| crystal | space group | case | functional | remark | result |
|---|---|---|---|---|---|
| HfTi3AuZn | Cm | - | WC | - | density of states within about 0.4 eV of the Fermi level 0.748 states/eV per atom |
| ordered In0.75Ga0.25Te | P-1 | - | DFT-PBEsol | - | energy of formation -0.27 eV per atom |
| lanthanum tantalate (LaTaO4) | Cmc21 | neutral O-site vacancy (V_{O}) (site 2 of 4), 24-atom host supercell, chemical potentials taken from the elemental phases | DFT-PBE | doubtful: it includes the strain energy of another functional's geometry | defect formation energy 6.19 eV |
| BiSbSeTe2 | Pm | 2D sheet, 2L | MACE-MPA-0+D3(BJ) (machine-learned potential) | - | cleavage energy 0.43 J/m² |
| K2La2SiC3O12 | Pm | - | SevenNet-0 (machine-learned potential) | - | highest zone-centre vibration of the computed cell 1542 cm⁻¹ |
| In2PSb | P3m1 | (11-20) surface, 4.4 Å film | WC | doubtful: it includes the strain energy of another functional's geometry | surface energy 0.39 J/m² |
| indium(III) antimonide (InSb) | - | slab cut parallel to the (110) plane, ca. 9 Å thick | DFT (r2SCAN) | - | theoretical smallest direct gap 1.002 eV |
| PtFe | - | slab cut parallel to the (110) plane, thickness ~8 Å, Mn replacing the outermost Fe atoms | DFT-PBEsol | - | net moment 1.91 μB per atom |